Computed values

Calculations on the (11-20) surface of CsTlTe (P3m1) (9.9 Å film) with PBEsol yield a surface energy of 0.17 J/m². Calculations on a (100) slab of Sc$_3$Se$_2$S (Immm, orthorhombic) (9.4 Å thick) with r²SCAN yield a surface energy of 0.99 J/m². With PET-MAD-S 1.6 (machine-learned potential), we obtain for a (100) slab of Nb$_8$Au (I4/mmm, tetragonal) (9.7 Å thick) a surface energy of 2.84 J/m². With r²SCAN, we obtain for a (100) slab of Fr$_2$MgF$_4$ (I4/mmm, tetragonal) (8.4 Å thick) a surface energy of 0.33 J/m². Calculations on a (010) slab of Pt$_5$NiGe$_3$ (Amm2, orthorhombic) (11.5 Å thick) with HISS (remark: doubtful: it includes the strain energy of another functional's geometry) yield a surface energy of 1.52 J/m². With PBEsol, we obtain for a (100) slab of ordered CdS$_{0.4}$Se$_{0.6}$ (Imm2, orthorhombic) (8.5 Å thick) a surface energy of 0.36 J/m². Calculations on the (110) surface of TiCu2Al (Fm-3m) (4.2 Å film) with HSE06 (remark: doubtful: it includes the strain energy of another functional's geometry) yield a surface energy of 1.81 J/m². Calculations on the (10-10) surface of F6Na2Th (P321) (10.4-Å-thick slab) with PBEsol yield a surface energy of 0.25 J/m². Calculations on a (001) slab of perovskite ZnGeO$_3$ (Pnma, orthorhombic) (10.0 Å thick) with PBEsol yield a surface energy of 1.30 J/m². With LDA, we obtain for a (11$\bar{2}$0) slab of Li$_2$TlAsI$_6$ (R$\bar{3}$, rhombohedral) (10.8 Å thick) (remark: doubtful: it includes the strain energy of another functional's geometry) a surface energy of 0.21 J/m². Calculations on the (110) surface of inverse Heusler Mn2CoGe (F-43m) (6.0 Å film) with PBEsol (remark: doubtful: the run may have ended in a false, metastable or unconverged electronic or spin state) yield a surface energy of 2.36 J/m². Calculations on a (110) slab of Hf$_4$FeSi (P4/mcc, tetragonal) (9.0 Å thick) with HSE12s (remark: doubtful: it includes the strain energy of another functional's geometry) yield a surface energy of 1.82 J/m². With HSE03, we obtain for the (11-20) surface of TlAsTe2 (R3m) (10.4 Å film) (remark: doubtful: it includes the strain energy of another functional's geometry) a surface energy of 0.14 J/m². Calculations on the (110) surface of Mg5Zn (P4/mmm) (6.7 Å film) with r²SCAN yield a surface energy of 0.80 J/m². With LDA, we obtain for a (100) slab of orthorhombic TlO$_4$Cl (Pnma, orthorhombic) (9.3 Å thick) (remark: doubtful: it includes the strain energy of another functional's geometry) a surface energy of 0.20 J/m². With r²SCAN, we obtain for the (11-20) surface of Cr2GaC (R3m) (4.2 Å film) (remark: doubtful: it includes the strain energy of another functional's geometry) a surface energy of 2.26 J/m². Calculations on a (110) slab of CoPtZn$_2$ (Fm$\bar{3}$m, cubic) (10.4 Å thick) with HSE06 (remark: doubtful: it includes the strain energy of another functional's geometry) yield a surface energy of -0.42 J/m². With PBEsol, we obtain for the (010) surface of TiAu9 (C2/m) (4.0 Å film) a surface energy of 1.25 J/m². Calculations on a (110) slab of GaTaO$_4$ (C2/m, monoclinic) (10.8 Å thick) with r²SCAN yield a surface energy of 0.89 J/m². Calculations on a (100) slab of AgCu$_4$Al$_2$ (I4/mmm, tetragonal) (4.5 Å thick) with PBEsol yield a surface energy of 1.70 J/m². With r²SCAN, we obtain for a (100) slab of Pt$_8$Ge (I4/mmm, tetragonal) (8.3 Å thick) a surface energy of 1.63 J/m². With r²SCAN+D4, we obtain for a (10$\bar{1}$0) slab of CaCuAs (P$\bar{6}$2m, hexagonal) (17.5 Å thick) (remark: doubtful: it includes the strain energy of another functional's geometry) a surface energy of 1.12 J/m². Calculations on the (100) surface of W3Mo (P4/nmm) (7.9 Å film) with EAM (force field) yield a surface energy of 2.87 J/m². Calculations on a (110) slab of MgZr$_2$Pt (P4mm, tetragonal) (7.0 Å thick) with PET-OMAD-S (machine-learned potential) yield a surface energy of 1.47 J/m². Calculations on the (100) surface of SrScAgTe3 (P21/m) (16.2 Å film) with HISS+SOC (remark: doubtful: it includes the strain energy of another functional's geometry) yield a surface energy of 0.57 J/m². Calculations on a (101) slab of Ti$_4$Ru$_5$Si (P4/mmm, tetragonal) (11.9 Å thick) with r²SCAN yield a surface energy of 3.08 J/m². Calculations on a (110) slab of Sc$_4$TiIn$_5$ (P4/mmm, tetragonal) (8.8 Å thick) with r²SCAN yield a surface energy of 1.07 J/m². With HSE06, we obtain for a (11$\bar{2}$0) slab of CoNiCu$_3$ (R3m, rhombohedral) (6.2 Å thick) (remark: doubtful: it includes the strain energy of another functional's geometry) a surface energy of 1.53 J/m². With TM, we obtain for a (11$\bar{2}$0) slab of ScAu$_2$Zn$_2$Ga (P$\bar{3}$m1, trigonal) (8.9 Å thick) (remark: doubtful: it includes the strain energy of another functional's geometry) a surface energy of 1.28 J/m². With r²SCAN-L, we obtain for the (110) surface of ScPdNiGa (F-43m) (10.9 Å film) (remark: doubtful: it includes the strain energy of another functional's geometry) a surface energy of 1.24 J/m². Calculations on the (101) surface of scheelite-type CaMoO4 (I41/a) (4.7 Å film) with PET-OMAD-S (machine-learned potential) yield a surface energy of 0.45 J/m². With PBEsol, we obtain for the (110) surface of Ga3As2Sb (Cmc21) (12.1 Å film) a surface energy of 0.53 J/m².